formula, symmetry, system, method, E_vac − EF [eV]
CuMgS2, "C2/m, #12", "(1 0 0) slab, 6.7 Å film", RPBE, 5.13